Calculated properties

Compound & Space group & Case & Theory & Remark & Result \\
\hline
Cu$_2$O & Pn$\bar{3}$m & hydrogen at an interstitial site, spin-polarized, total moment 1 μB at charge state 0 and 0 μB at charge state -1, not the lowest-energy structure but a metastable one at charge state -1 & r2SCAN + one-dimensional multiphonon theory with HSE06 coupling & one charge would lose its carrier to a band; such values missed their lab check badly, and real capture can be far faster & direct multiphonon capture cross-section at 300 K (electron capture at charge 0) 7.9e-21 cm² \\
Ir(111)-(2×2) with 0.25 ML of O in fcc sites & - & Ti atom (bonded to 4 O, and to O of the surface) of intact adsorbed Ti(OMe)4, areal coverage of 0.98 per square nanometer & r2SCAN on r2SCAN+rVV10 geometries & a bond of the surface opens & Bader charge of Ti (ground state) 2.19 e; Bader charge of Ti (with the core hole, counting its charge) 1.91 e; adsorbate's gain of Bader electrons with the core hole (which overstates the charge transfer) 1.01 \\
N substituting for O, with F added, near the a-SiO$_2$/a-InGaZnO$_4$ interface & - & z = 1.3 Å into amorphous InGaZnO$_4$, with z = 0 at interface 1 & HSE06 & one site in one model; includes a wider rearrangement of the stack; an unsure charge correction; its depth differs with its charge; not checked against measurements & binding energy (positive if bound) relative to interstitial F 5.1 Å into the amorphous InGaZnO4 (Fermi level at the VBM of amorphous InGaZnO4) 2.79 eV \\
rutile GeO$_2$ & - & arsenic dopant on a germanium site paired with hydrogen at an interstitial site, charge +1, spin 1/2, about C1 symmetry, nucleus: As with 6 O at 1.80 to 2.21 Å, part of the defect and with the most spin & HSE06 & this charge is never the stable one; the isotropic part lacks core polarization; in a test radical the isotropic part was over 25% off the all-electron value & principal ⁷⁵As hyperfine value (smallest in size) 7548 MHz; principal ⁷⁵As hyperfine value (middle in size) 7558 MHz; principal ⁷⁵As hyperfine value (largest in size) 7662 MHz \\
the reaction AlH(CH3)2* → AlH(CH3)* + CH3* on Al-terminated RuAl(100) precovered with 1.9 dmbd per nm² & - & 1.61 nm² cell, dmbd: 2,3-dimethylbutadiene & r2SCAN+rVV10//rev-vdW-DF2 & this method puts whole depositions too far uphill; the program warned about an electronic state & reaction energy (each species adsorbed separately) 0.09 eV \\
OH-terminated amorphous SiO$_2$ (4.1 OH nm⁻²) & - & band of the antisymmetric deformation of CH3 bonded to Si (4 modes per cell) at the reacting site after the step O-H* + SiMe3(OMe) → O-SiMe2(OMe)* + CH4, in-plane cell area of 1.5 nm² & r2SCAN+rVV10 & such values missed their lab check in r2SCAN+rVV10; one small patch, and a learned potential made the glass; the product may have lower forms & harmonic wavenumber (intensity-weighted mean) 1445 cm-1; harmonic wavenumber with D in place of H 1042 cm-1 \\
stibnite Sb2S3 & Pnma & interstitial N & G0W0@r2SCAN + r2SCAN+rVV10 relaxation energies & a lower state may be missing; not converged with the cell's size; not checked against measurements & transition level above valence band (+3/0) 0.57 eV; transition level above valence band (0/-1) 0.50 eV \\
Cl substituting for N at the (11-21) twin boundary in WC-type TaN & - & one solute atom per 0.66 nm² & RPBE & not checked against measurements & segregation energy from a substitutional site in bulk TaN (negative if bound) (most stable site) -1.47 eV \\